Computed values

Task: estimate the SevenNet-l3i5 (machine-learned potential) result for BaSr5GaBiO2 (P4/mmm).
Answer: elastic constant C44 14.93 GPa, highest zone-centre vibration of the computed cell 242.1 cm⁻¹, Poisson's ratio (Hill average) 0.263, longitudinal speed of sound in a polycrystal 3.147 km/s, transverse speed of sound in a polycrystal 1.784 km/s and elastic Debye temperature 192.1 K

Task: estimate the MACE-MPA-0 (machine-learned potential) result for TaNbN (P31m).
Answer: elastic constant C44 96.48 GPa, Poisson's ratio (Hill average) 0.342, longitudinal speed of sound in a polycrystal 5.937 km/s, transverse speed of sound in a polycrystal 2.912 km/s and elastic Debye temperature 407.2 K